Computed values

Calculations on AgCu2Se2 in Pmma with r²SCAN+rVV10 yield a density of 7.00 g/cm³, a cohesive energy of 3.49 eV/atom and a states at Fermi level of 0.448 per eV per atom.